Cs2AgInCl6 double perovskite [Fm-3m]
functional: LDA
shear modulus (Hill average): 15.66 GPa
Young's modulus (Hill average): 41.58 GPa
elastic constant C11: 70.43 GPa
elastic constant C12: 25.16 GPa
elastic constant C44: 12.19 GPa
Poisson's ratio (Hill average): 0.328

SrFePdGe2 [I-4m2]
functional: MACE-MPA-0 (machine-learned potential)
shear modulus (Hill average): 36.91 GPa
Young's modulus (Hill average): 94.14 GPa
elastic constant C11: 127.3 GPa
elastic constant C12: 21.80 GPa
elastic constant C13: 57.60 GPa
elastic constant C33: 100.6 GPa

sodium hydride [Fm-3m]
functional: PBEsol+D3(BJ)
shear modulus (Hill average): 23.63 GPa
Young's modulus (Hill average): 54.96 GPa
elastic constant C11: 58.57 GPa
elastic constant C12: 11.51 GPa
elastic constant C44: 23.69 GPa

GaAlAsSb [P3m1]
functional: PBE
shear modulus (Hill average): 33.24 GPa
Young's modulus (Hill average): 83.12 GPa
elastic constant C11: 105.2 GPa
elastic constant C12: 35.72 GPa
elastic constant C13: 24.39 GPa